compound	space group	theory	result
TiNb2Sb	P42/mmc	HSEsol	atomic volume 17.5 Å³/atom
BaMgAg2	R-3m	GGA-PBEsol	elastic constant C13 18.72 GPa; elastic constant C33 48.90 GPa; elastic constant C44 13.56 GPa; VRH Poisson's ratio 0.290; longitudinal acoustic velocity (polycrystalline average) 3.233 km s⁻¹; S-wave velocity of the polycrystalline material 1.759 km s⁻¹